Simulation summary

Within r²SCAN, monoclinic Li2GeSe3 in #9 is found to have a formation energy from the elements of -0.9 eV per atom.
Within SCAN, cubic TaAu in #221 (1/1 superlattice) is found to have a formation energy from the elements of 0.1 eV per atom.
Within rVV10, cubic Cs2NaGaCl6 in #225 is found to have a formation energy from the elements of -1.8 eV per atom.
monoclinic Sr2SiF8 in #12 was studied in GGA-PBEsol, where its formation energy from the elements equals -3.6 eV per atom.
CrNi3Zn2 in P4/mmm was studied in PET-OMat-S (machine-learned potential), where its formation energy from the elements equals -0.1 eV per atom.
Within OFR2, Zr3Au2Cd in P4/mmm is found to have a formation energy from the elements of -0.4 eV per atom.
Within GGA-PBEsol, rhombohedral Zn3InGaO6 in #160 is found to have a formation energy from the elements of -1.6 eV per atom.
cubic LaYInAl in #216 was studied in LDA, where its formation energy from the elements equals -0.5 eV per atom.
Li3MgZn6Al2 in R3m was studied in MACE-MPA-0 (machine-learned potential), where its formation energy from the elements equals -0.2 eV per atom.
orthorhombic InBiO4 in #63 was studied in GGA-PBEsol, where its formation energy from the elements equals -1.0 eV per atom.
Within GGA-PBEsol, monoclinic Sr2MgAlIn2 in #8 is found to have a formation energy from the elements of -0.4 eV per atom.
tetragonal MnPt5Fe2 in #139 was studied in GGA-PBEsol (remark: not the ground state), where its formation energy from the elements equals -0.2 eV per atom.